formula & space group & method & electron effective mass [m_e] \\
\hline
trigonal CdZnS$_{2}$ & No. 156 & GGA-PBEsol & 0.14 \\